Simulation summary

At the optB88-vdW level, CdCoC2S6 (R-3) shows a net magnetic moment μ of 0.09 μB per atom. At the PBE+D3(BJ) level, MoReS3Se (P3m1) shows a ΔEf of -0.64 eV/atom. According to DFT-PBE, W3Cu (P2/m) has an electronic density of states near the Fermi level (within about 0.2 eV) of 0.699 states/eV per atom. According to DFT-PBE, Fe3In (Pm-3m) (on the lattice of Pt3In) has a lowest q = 0 optical phonon frequency ν_opt (minus sign if imaginary) of 68.49 cm⁻¹. At the DFT (LDA) level, MoCoSi (P-62m) (remark: doubtful: it includes the strain energy of another functional's geometry) shows a ΔEf of -0.48 eV/atom. At the PW91 level, PtNiGe2 (Pmn21) (+3% uniaxial strain along [001]) shows a density of states at the Fermi energy of 0.376 states/eV per atom. According to PET-MAD-S 1.6 (machine-learned potential), Ag2PbSnS4 (C2/m) (-1.6% uniaxial strain along [100]) has an E_strained − E_unstrained of 0.891 meV atom⁻¹ and a uniaxial stress (tension positive) of -0.841 GPa. At the DFT-PBE level, HfSnO4 (Cmmm) (+1.6% biaxial strain in the (100) plane) shows a harmonic mean of the directional hole effective masses of 1.796 m₀, an E_strained − E_unstrained of 9.179 meV atom⁻¹ and a mean in-plane stress σ∥ (positive = tensile) of 7.327 GPa.